Simulation summary

Formula  Symmetry  System  Functional  Result
Zr5Te4 (zirconium telluride)  I4/m, no. 87  (001) face, t_film = 7.6 Å  r²SCAN  DOS within ~0.2 eV of E_F 0.901 states/eV per atom
WMoIrAg intermetallic  -  film, in (001) orientation,, slab thickness of about 10 Å, indexed in the ordered cell, Mo atoms nearest the surface replaced with Ta  rev-vdW-DF2  DOS within ~0.2 eV of E_F 0.666 states/eV per atom
D019 Fe3Ge  P63/mmc, no. 194  (10-11) face, t_film = 6.0 Å  optPBE-vdW  DOS within ~0.2 eV of E_F 1.049 states/eV per atom; spin polarisation in the vicinity of the Fermi level -25.12 %; maximum local spin moment 2.359 μ_B
ScTi2N3 (scandium titanium nitride)  Immm, no. 71  (010) face, t_film = 4.3 Å  r²SCAN  DOS within ~0.2 eV of E_F 0.506 states/eV per atom
Re3Ru  Imm2  (100) surface, 8.2 Å film  r²SCAN  DOS within ~0.2 eV of E_F 0.701 states/eV per atom
Zr3Ti2Ag intermetallic  P4/mmm, no. 123  -  HSE  DOS within ~0.2 eV of E_F 0.883 states/eV per atom
Nb4Au intermetallic  C2/m, no. 12  (001) face, t_film = 16.2 Å  HSE  DOS within ~0.2 eV of E_F 0.726 states/eV per atom
RuPt8 intermetallic  I4/mmm, no. 139  (110) face, t_film = 11.7 Å  HSE  DOS within ~0.2 eV of E_F 1.069 states/eV per atom